Within r²SCAN, an O vacancy in amorphous In-Ga-Zn oxide (In:Ga:Zn = 2:1:3) (162-atom sample no. 4, Fermi level at the conduction band minimum, against ½O2) (remark: a learned potential made the glass; not checked against measurements; corrected for the glass's own relaxation) is found to have a formation energy at the most stable site (charge +2) of 1.38 eV.